When Cr at the Σ13 (510)[001] symmetric tilt grain boundary in bcc Mo (one solute atom per 0.76 nm²) is calculated with DFT-r2SCAN (remark: not checked against measurements), the free surface segregation energy E<sub>seg</sub> (bulk Mo substitutional reference, as-cleaved solute site, exothermic negative) is -0.87 eV.